Calculated properties

(CH3)3CNH2* → CH3C(CH2)(CH3)NH2* + H* on EtCp-precovered Ir(111) (1.9 EtCp/nm²) (1.61 nm² cell) was studied in harmonic transition-state theory on r2SCAN+rVV10//rev-vdW-DF2 (remark: the same calculation in rev-vdW-DF2 missed its lab check on clean surfaces' barriers; may be too fast, as any rise to the separated fragments isn't counted), where its log10 of the forward rate constant in s⁻¹ (200 °C) equals 4.5, its log10 of the forward rate constant in s⁻¹ (300 °C) equals 5.9 and its log10 of the forward rate constant in s⁻¹ (400 °C) equals 6.9.

the decomposition of adsorbed Si2Cl6 to adsorbed SiCl2SiCl3 and adsorbed Cl on silicon-terminated CoSi2(111) with 16.1 preadsorbed silicon atoms per square nanometer (1.12 nm² cell) was studied in harmonic transition-state theory on RPBE//rev-vdW-DF2 (remark: may be too fast, as any rise to the separated fragments isn't counted; the reactant is unbound in this method, so this means little), where its log10 of the forward rate constant in s⁻¹ (200 °C) equals -0.5, its log10 of the forward rate constant in s⁻¹ (300 °C) equals 1.7 and its log10 of the forward rate constant in s⁻¹ (400 °C) equals 3.3.

the reaction HCHO* → CH2* + O* on Rh(111) precovered with 11.9 F per nm² (1.01 nm² cell) was studied in harmonic transition-state theory on rev-vdW-DF2 (remark: this method missed its lab check on clean surfaces' barriers; the barrier may be too high, as the path starts above the reactants' lowest state; the layer rearranges into a higher form than its reference, and a lower one may exist), where its log10 of the forward rate constant in s⁻¹ (200 °C) equals -20.0, its log10 of the forward rate constant in s⁻¹ (300 °C) equals -14.4, its log10 of the forward rate constant in s⁻¹ (400 °C) equals -10.5, its log10 of the backward rate constant in s⁻¹ (300 °C, per site at unit coverages) equals -4.9 and its log10 of the reaction probability per collision from the gas (300 °C, if the layer doesn't block it) equals -21.1.

Within harmonic transition-state theory on RPBE//rev-vdW-DF2, the reaction HfH(cyclo[CCHCHCHCH])CpCl* → HfH(cyclo[CCHCHCHCH])(Cp)* + Cl* on Hf/N-terminated HfN(100) is found to have a log10 of the forward rate constant in s⁻¹ (200 °C) of 9.5, a log10 of the forward rate constant in s⁻¹ (300 °C) of 10.0, a log10 of the forward rate constant in s⁻¹ (400 °C) of 10.4 and a log10 of the backward rate constant in s⁻¹ (300 °C, per site at unit coverages) of 8.1.

Within harmonic transition-state theory on r2SCAN+rVV10//rev-vdW-DF2, the surface reaction COH_ads → CO_ads + H_ads on RuAl(110), Al/Ru termination (remark: the same calculation in rev-vdW-DF2 missed its lab check on barriers; the slab's lower magnetic state isn't used) is found to have a log10 of the forward rate constant in s⁻¹ (200 °C) of 4.7, a log10 of the forward rate constant in s⁻¹ (300 °C) of 6.2, a log10 of the forward rate constant in s⁻¹ (400 °C) of 7.3 and a log10 of the backward rate constant in s⁻¹ (300 °C, per site at unit coverages) of -5.0.

Within harmonic transition-state theory on rev-vdW-DF2, Ti(CH3)Cl3* splitting into TiCl3* and CH3* on the (111) facet of C54-TiSi2, Si-terminated, with 17.6 Ti per nm² preadsorbed (1.36 nm² cell) (remark: this method missed its lab check on clean surfaces' barriers; the program warned about an electronic state; it may split as it lands; may be too fast, as any rise to the separated fragments isn't counted) is found to have a log10 of the forward rate constant in s⁻¹ (200 °C) of 5.6, a log10 of the forward rate constant in s⁻¹ (300 °C) of 6.9 and a log10 of the forward rate constant in s⁻¹ (400 °C) of 7.9.

Within harmonic transition-state theory on optB88-vdW//rev-vdW-DF2, the reaction CoCp(CO)2* → Co(CO)2* + (Cp)* on Co/Si-terminated CoSi(100) precovered with 14.1 Si per nm² (1.56 nm² cell) (remark: the same calculation in rev-vdW-DF2 missed its lab check on clean surfaces' barriers; the surface itself rearranges; the barrier may be too high, as the path starts above the reactants' lowest state; DFT didn't follow the whole path; may be too fast, as any rise to the separated fragments isn't counted) is found to have a log10 of the forward rate constant in s⁻¹ (200 °C) of 8.5, a log10 of the forward rate constant in s⁻¹ (300 °C) of 9.4 and a log10 of the forward rate constant in s⁻¹ (400 °C) of 10.0.

splitting of chemisorbed CH3CH(CH2)CH3 into adsorbed CH3C(CH2)CH3 and a hydrogen adatom on Al-terminated NiAl(100) was studied in harmonic transition-state theory on r2SCAN+rVV10//rev-vdW-DF2 (remark: the same calculation in rev-vdW-DF2 missed its lab check on barriers; the barrier may be too low, as DFT didn't follow the whole path), where its log10 of the forward rate constant in s⁻¹ (200 °C) equals 5.7, its log10 of the forward rate constant in s⁻¹ (300 °C) equals 7.0, its log10 of the forward rate constant in s⁻¹ (400 °C) equals 7.9 and its log10 of the backward rate constant in s⁻¹ (300 °C, per site at unit coverages) equals 3.8.

HCOOH* → HCOO* + H* on Ru(10-15) with 2.4 Me-amd per nm² (1.69 nm² cell, Me-amd: N,N'-dimethylacetamidinate) was studied in harmonic transition-state theory on optB88-vdW//rev-vdW-DF2 (remark: the same calculation in rev-vdW-DF2 missed its lab check on clean surfaces' barriers), where its log10 of the forward rate constant in s⁻¹ (200 °C) equals 11.8, its log10 of the forward rate constant in s⁻¹ (300 °C) equals 12.1, its log10 of the forward rate constant in s⁻¹ (400 °C) equals 12.3 and its log10 of the backward rate constant in s⁻¹ (300 °C, per site at unit coverages) equals 1.4.

the reaction Ni(CH2CHCH)(Cp)* → Ni(Cp)* + CH2CHCH* on Ni-terminated δ-Ni2Si(100) (axes b < a < c) was studied in harmonic transition-state theory on RPBE//rev-vdW-DF2 (remark: an adsorbate's ring lies on the surface, and has nearly left its metal), where its log10 of the forward rate constant in s⁻¹ (200 °C) equals 9.7, its log10 of the forward rate constant in s⁻¹ (300 °C) equals 10.3 and its log10 of the forward rate constant in s⁻¹ (400 °C) equals 10.8.

Within harmonic transition-state theory on RPBE//rev-vdW-DF2, Ir(PF3)(ads) → Ir(ads) + PF3(ads) on IrSi(011) (b < a < c), Si termination, Si precoverage 16.5 nm⁻² (1.57 nm² cell) (remark: the surface itself rearranges; the layer rearranges into a higher form than its reference, and a lower one may exist; only an estimate, as no saddle converged) is found to have a log10 of the forward rate constant in s⁻¹ (200 °C) of 2.7, a log10 of the forward rate constant in s⁻¹ (300 °C) of 4.7 and a log10 of the forward rate constant in s⁻¹ (400 °C) of 6.1.

the reaction Cu(dmap)* → Cu(CH3N(CH3)CH2C(CH3)O)* + H* on Al/Cu-terminated η2-CuAl(001) (axes b < c < a) (dmap: 1-dimethylamino-2-propoxide) was studied in harmonic transition-state theory on rev-vdW-DF2 (remark: this method missed its lab check on barriers; the barrier may be too low, as DFT didn't follow the whole path), where its log10 of the forward rate constant in s⁻¹ (200 °C) equals 0.2, its log10 of the forward rate constant in s⁻¹ (300 °C) equals 2.5, its log10 of the forward rate constant in s⁻¹ (400 °C) equals 4.1 and its log10 of the backward rate constant in s⁻¹ (300 °C, per site at unit coverages) equals 5.0.

the reaction MoO(OH)* + H* → MoO* + H2O* on Si-terminated hexagonal MoSi2(10-11) was studied in harmonic transition-state theory on optB88-vdW//rev-vdW-DF2 (remark: the same calculation in rev-vdW-DF2 missed its lab check on barriers; the saddle is only one stage's, and another may be higher; the barrier may be far too high, as the path may not begin at the reactant's lowest pose; DFT didn't follow the whole path), where its log10 of the forward rate constant in s⁻¹ (200 °C, per site at unit coverages) equals -8.0, its log10 of the forward rate constant in s⁻¹ (300 °C, per site at unit coverages) equals -4.2, its log10 of the forward rate constant in s⁻¹ (400 °C, per site at unit coverages) equals -1.6 and its log10 of the backward rate constant in s⁻¹ (300 °C, per site at unit coverages) equals 8.8.

Within harmonic transition-state theory on rev-vdW-DF2, the dissociation of adsorbed SiH4 into adsorbed SiH3 and H on W-covered, Si-terminated tetragonal WSi2(112) (18.5 W nm⁻²) (1.24 nm² cell) (remark: this method missed its lab check on clean surfaces' barriers; an adsorbed state may be short-lived; it may split as it lands; the surface itself rearranges; the layer rearranges into a higher form than its reference, and a lower one may exist; the layer is metastable; only an estimate, as no saddle converged) is found to have a log10 of the forward rate constant in s⁻¹ (200 °C) of 9.1, a log10 of the forward rate constant in s⁻¹ (300 °C) of 9.7 and a log10 of the forward rate constant in s⁻¹ (400 °C) of 10.2.

the reaction chd* → cyclo[CH2CHCHCHCHCH]* + H* on Mo(110) precovered with 2.3 (Cp) per nm² (1.75 nm² cell, chd: 1,3-cyclohexadiene) was studied in harmonic transition-state theory on rev-vdW-DF2 (remark: this method missed its lab check on clean surfaces' barriers; may be too fast, as any rise to the separated fragments isn't counted), where its log10 of the forward rate constant in s⁻¹ (200 °C) equals 12.3, its log10 of the forward rate constant in s⁻¹ (300 °C) equals 12.5 and its log10 of the forward rate constant in s⁻¹ (400 °C) equals 12.7.

Within harmonic transition-state theory on optB88-vdW//rev-vdW-DF2, the reaction ZrCp2Cl2* + H* → ZrCp2Cl* + HCl* on Si-terminated ZrSi2(021) (axes c < a < b) (remark: the same calculation in rev-vdW-DF2 missed its lab check on barriers; a lower path, on which other bonds change too, may exist; the barrier may be far too high, as the path may not begin at the reactant's lowest pose) is found to have a log10 of the forward rate constant in s⁻¹ (200 °C, per site at unit coverages) of -6.9, a log10 of the forward rate constant in s⁻¹ (300 °C, per site at unit coverages) of -3.4, a log10 of the forward rate constant in s⁻¹ (400 °C, per site at unit coverages) of -0.9 and a log10 of the backward rate constant in s⁻¹ (300 °C, per site at unit coverages) of 10.6.

the step SiH4* + Cl* → SiH3* + HCl* on Si-terminated NbSi2(10-12) at a pre-existing Cl coverage of 9.1 per nm² (1.53 nm² cell) was studied in harmonic transition-state theory on rev-vdW-DF2 (remark: this method missed its lab check on clean surfaces' barriers; the surface itself rearranges; an adsorbed state may be short-lived; the layer rearranges into a higher form than its reference, and a lower one may exist; the layer has a lower arrangement that the search missed; the barrier may be too high, as the path starts above the reactants' lowest state; the search may have missed a lower arrangement of the layer; may include a further rebuilding of the surface), where its log10 of the forward rate constant in s⁻¹ (200 °C, per site at unit coverages) equals -18.0, its log10 of the forward rate constant in s⁻¹ (300 °C, per site at unit coverages) equals -13.0 and its log10 of the forward rate constant in s⁻¹ (400 °C, per site at unit coverages) equals -9.4.

the reaction AlH(CH3)2* → AlH(CH3)* + CH3* on the Al/Sc termination of Al3Sc(111) precovered by acac at 2.5 per nm² (2.03 nm² cell, acac: acetylacetonate) was studied in harmonic transition-state theory on optB88-vdW//rev-vdW-DF2 (remark: the same calculation in rev-vdW-DF2 missed its lab check on clean surfaces' barriers), where its log10 of the forward rate constant in s⁻¹ (200 °C) equals 8.3, its log10 of the forward rate constant in s⁻¹ (300 °C) equals 9.0, its log10 of the forward rate constant in s⁻¹ (400 °C) equals 9.5, its log10 of the backward rate constant in s⁻¹ (300 °C, per site at unit coverages) equals 4.9 and its log10 of the reaction probability per collision from the gas (300 °C, if the layer doesn't block it) equals 0.0.

Within harmonic transition-state theory on rev-vdW-DF2, the NiSi(010) surface step NiI2(ad) → NiI(ad) + I(ad) (Ni/Si-terminated, cell edges b < a < c) (remark: this method missed its lab check on barriers) is found to have a log10 of the forward rate constant in s⁻¹ (200 °C) of 10.6, a log10 of the forward rate constant in s⁻¹ (300 °C) of 10.9, a log10 of the forward rate constant in s⁻¹ (400 °C) of 11.2 and a log10 of the backward rate constant in s⁻¹ (300 °C, per site at unit coverages) of 9.2.

Within harmonic transition-state theory on optB88-vdW//rev-vdW-DF2, the reaction Cu(hfac)(cod)* → Cu(hfac)* + cod* on Al-terminated θ-CuAl2(001) precovered with 3.8 C2H5 per nm² (1.83 nm² cell, cod: 1,5-cyclooctadiene, hfac: hexafluoroacetylacetonate) (remark: the same calculation in rev-vdW-DF2 missed its lab check on clean surfaces' barriers; the layer rearranges into a higher form than its reference, and a lower one may exist; an adsorbed state may be short-lived; it may split as it lands; the surface itself rearranges; may be too fast, as any rise to the separated fragments isn't counted; further bonds break past the saddle) is found to have a log10 of the forward rate constant in s⁻¹ (200 °C) of 9.9, a log10 of the forward rate constant in s⁻¹ (300 °C) of 10.6 and a log10 of the forward rate constant in s⁻¹ (400 °C) of 11.1.

the reaction ZrCpCl3* + AlI2* → ZrCpCl2* + AlClI2* on Al-terminated D023-ZrAl3(110) was studied in harmonic transition-state theory on rev-vdW-DF2 (remark: this method missed its lab check on barriers), where its log10 of the forward rate constant in s⁻¹ (200 °C, per site at unit coverages) equals 9.7, its log10 of the forward rate constant in s⁻¹ (300 °C, per site at unit coverages) equals 10.1, its log10 of the forward rate constant in s⁻¹ (400 °C, per site at unit coverages) equals 10.4 and its log10 of the backward rate constant in s⁻¹ (300 °C, per site at unit coverages) equals 6.4.